DFT results

formula; space group; case; method; remark; result
TiNbPd8; P4/m; at 6 GPa; HISS; -; volume 14.5 Å³/atom
ordered In0.25Al0.75As; Pmmm; -; TASK; -; density of states within about 0.4 eV of the Fermi level 0.324 states/eV per atom
C2H6Zn; P21/c; at 4 GPa; evGW@r²SCAN; -; computed band gap 6.67 eV
UFe2In; Fm-3m; -; MS0; doubtful; volume 16.3 Å³/atom
CsCdAs3O6; R3; -; r²SCAN; -; mean electron mass 0.90 m_e
ordered LuW0.5Mo0.5; P4mm; -; LAK; -; "density of states within about 0.2 eV of the Fermi level 0.630 states/eV per atom; mean Fermi velocity 3.965 10⁵ m/s"
PbHgSe2; P4/mmm; -; PET-OMat-S (machine-learned potential); -; energy of formation -0.06 eV/atom
cadmium metagermanate (CdGeO3); R-3c; -; LDA; -; computed smallest direct gap 1.081 eV
COS; R3m; at 6 GPa; HSE06+D3; -; change in volume -31.99 %
Ti4Te3SeH4I4; R3m; -; PBE0; -; computed band gap 2.20 eV
Ti3Te4; C2/m; -; GGA-PBEsol; -; "density 6.749 g/cm³; mean distance to the nearest neighbour 2.727 Å; lattice constant a 14.14 Å; lattice constant b 3.733 Å; lattice constant c 6.964 Å; β of the conventional cell 118.9 °"
nitrogen (N); C2/m; at 0.5 GPa; r²SCAN+D3(BJ); doubtful; hole mass (harmonic mean over directions) 5.006 m_e